Q: What does r²SCAN+rVV10 give for a top Ga atom (originally bonded to 5 F) carrying 1 CH3CN on (011̄2) GaF₃ at the fivefold site (surface unit cell of 2.01 nm²)?
A: The Bader net atomic charge (NAC) of Ga is 2.22 e, the total ligand charge by Bader partitioning is 0.16 e, the outward shift of the Ga atom is 0.22 Å, the length of the shortest bond between Ga and a surface atom is 1.88 Å and the no. of Ga-surface bonds left is 5.